## ZrCoC in P6̄2m
DFT-PBEsol results
density of states within about 0.2 eV of the Fermi level: 0.617 states/eV per atom
spin polarisation near the Fermi level: 19.63 %
shear modulus (Hill average): 98.58 GPa
Young's modulus (Hill average): 261.6 GPa
elastic constant C11: 327.8 GPa
elastic constant C12: 192.3 GPa

## RhIn₂(101̄0) surface in P6̄2m, film 19.2 angstroms in thickness
DFT-HSE06 results
density of states within about 0.2 eV of the Fermi level: 0.340 states/eV per atom

## TaZn₃(101̄0) surface in P6₃/mmc, film 11.9 angstroms in thickness
DFT-HSE06 results
density of states within about 0.2 eV of the Fermi level: 0.322 states/eV per atom

## BaCaZn in C2/m, (010) surface, 8.9 Å film
DFT-r2SCAN results
density of states within about 0.2 eV of the Fermi level: 1.029 states/eV per atom

## Ti₂IrGe₂(001) surface in C2/m, film 8.4 angstroms in thickness
DFT-HSE06 results
density of states within about 0.2 eV of the Fermi level: 0.346 states/eV per atom

## Ti4RuAg in P4/mmm, (110) surface, 6.4 Å film
DFT-r2SCAN results
density of states within about 0.2 eV of the Fermi level: 1.220 states/eV per atom

## HfZrC(112̄0) surface in P3m1, film 4.9 angstroms in thickness
DFT-r2SCAN results
density of states within about 0.2 eV of the Fermi level: 0.936 states/eV per atom

## SrRuGa, film, in (101) orientation,, ca. 8 Å thick, in the ordered crystal's own setting, outermost Ga sites occupied by Sn
MS-PBEl results
density of states within about 0.2 eV of the Fermi level: 0.897 states/eV per atom

## ZrNbGa in P4/nmm
optB88-vdW results
density of states within about 0.2 eV of the Fermi level: 0.831 states/eV per atom

## MnFe₄Ni₅ in P4/m
PBEsol+SOC results
density of states within about 0.2 eV of the Fermi level: 0.933 states/eV per atom
largest spin moment on one atom: 2.584 μB
largest orbital moment on one atom, in size: 0.049 μB

## Pd₂Ni(100) surface in I4/mmm, film 6.8 angstroms in thickness
DFT-r2SCAN results
density of states within about 0.2 eV of the Fermi level: 0.853 states/eV per atom
spin polarisation near the Fermi level: -66.63 %
largest spin moment on one atom: 1.255 μB

## MoMnFeAl(110) surface in F4̄3m, film 8.2 angstroms in thickness
DFT-PBEsol results
density of states within about 0.2 eV of the Fermi level: 0.768 states/eV per atom
spin polarisation near the Fermi level: -44.79 %
largest spin moment on one atom: 2.580 μB

## SrMg2Sn2 in P4/nmm
DFT (LDA) results
density of states within about 0.2 eV of the Fermi level: 0.202 states/eV per atom

## PdAu₂Sn₄(010) surface in C2/m, film 6.3 angstroms in thickness
DFT-HSE06 results
density of states within about 0.2 eV of the Fermi level: 0.339 states/eV per atom

## YCu₂Si₂(100) surface in I4/mmm, film 7.9 angstroms in thickness
r2SCAN+SOC results
density of states within about 0.2 eV of the Fermi level: 0.383 states/eV per atom

## Rh6Al2B in Fm-3m, (111) surface, 4.5 Å film
r2SCAN+SOC results
density of states within about 0.2 eV of the Fermi level: 1.268 states/eV per atom